Calculated properties

hydrogenated amorphous carbon (a-C:H) with 36% H was studied in DD-PBE0 on r²SCAN+rVV10 cells (remark: the glass is a bond-switching model), where its calculated electronic gap with band tails included equals 4.03 eV. amorphous Al<sub>2</sub>O<sub>3</sub> (a-Al<sub>2</sub>O<sub>3</sub>) was studied in DD-PBE0 on r²SCAN+rVV10 cells (remark: a learned potential made the glass), where its calculated electronic gap with band tails included equals 7.41 eV.